Simulation summary

crystal  symmetry  case  measured  functional  remark  result
HP-Bi₂O₃  -  -1.6% (0001) biaxial strain  unstrained Bi2O3 (α (bismite), P21/c): refractive index 2.42 (at 589 nm)  r2SCAN+D4  -  average high-frequency dielectric constant 6.609; orientationally averaged refractive index in the long-wavelength limit 2.571; double refraction (ne − no) 0.021
trigonal HfTi₂SnC₄  P3m1, No. 156  -  -  EV93  doubtful  average high-frequency dielectric constant 14.67; orientationally averaged refractive index in the long-wavelength limit 3.830
scheelite-type CaMoO4  I41/a  -  refractive index 1.974 (powellite, tetragonal, at 589 nm), size of the birefringence 0.011 (powellite, at 589 nm)  r2SCAN+D3(BJ)-ATM  -  average high-frequency dielectric constant 3.775; orientationally averaged refractive index in the long-wavelength limit 1.943; double refraction (ne − no) 0.004
rhombohedral NaRhS₂  R3̄m, No. 166  -  -  DFT-PBEsol  doubtful  average high-frequency dielectric constant 11.54; orientationally averaged refractive index in the long-wavelength limit 3.397
BGaAl3As5  Imm2  -  -  DFT-r2SCAN  doubtful  average high-frequency dielectric constant 9.649; orientationally averaged refractive index in the long-wavelength limit 3.106
cubic Sr₄In₆O₁₂Te  I4̄3m, No. 217  -  -  r2SCAN+D3(BJ)-ATM  -  average high-frequency dielectric constant 3.266; orientationally averaged refractive index in the long-wavelength limit 1.807; double refraction (ne − no) 0.000
trigonal Ba₃HfZrTiO₉  P3m1, No. 156  -  -  DFT-PBEsol  -  average high-frequency dielectric constant 5.351; orientationally averaged refractive index in the long-wavelength limit 2.313; double refraction (ne − no) -0.004
RaMgPH  P3m1  -  -  AK13  -  average high-frequency dielectric constant 5.587; orientationally averaged refractive index in the long-wavelength limit 2.364; double refraction (ne − no) -0.063
rhombohedral Rb₃Ag₃Sb₂  R3̄m, No. 166  cell parameters taken from Cs₃Ag₃Sb₂  -  DFT-PBEsol  doubtful  average high-frequency dielectric constant 7.468; orientationally averaged refractive index in the long-wavelength limit 2.733
Na5CuO4  C2/m  -  -  DFT-PBEsol  doubtful  average high-frequency dielectric constant 4.153; orientationally averaged refractive index in the long-wavelength limit 2.038
monoclinic LaYTl₂Te₃S  Pm, No. 6  -  -  DFT-PBEsol  doubtful  average high-frequency dielectric constant 9.602; orientationally averaged refractive index in the long-wavelength limit 3.099
orthorhombic BeHgZnS₃  Imm2, No. 44  -  -  DFT-PBEsol  doubtful  average high-frequency dielectric constant 7.060; orientationally averaged refractive index in the long-wavelength limit 2.657